DFT results

Compound	Space group	Case	Method	Remark	Result
CaGe	Cmcm, orthorhombic	+3% (001) biaxial strain, out-of-plane dimension fixed	r²SCAN	without LO-TO splitting	highest phonon wavenumber at q = 0 (without LO–TO splitting) 208 cm^-1
Ti2Zn3Ga	Pmm2, orthorhombic	lattice fixed to that of Zr2Zn3Ga	HSE06	-	mean density of states in a window of roughly ±0.2 eV centred on EF 0.452 states/eV per atom